formula, symmetry, system, method, remark, CBM depth below vacuum [eV]
MgPb2Sn2S5, R3m, "(11-20) surface, 4.0 Å film", DFT-LDA, -, 3.3
Hg3STe2 (010), Imm2, slab thickness = 20.1 Å, DFT-LDA, "doubtful: the k-points may have missed a band edge, or a crossing of bands", 5.1
ZrIrP (100), Pnma, slab thickness = 6.5 Å, r2SCAN+SOC, -, 4.5
GdVO4, I41/amd, "(100) surface, 10.8 Å film", HSE12s, -, 4.1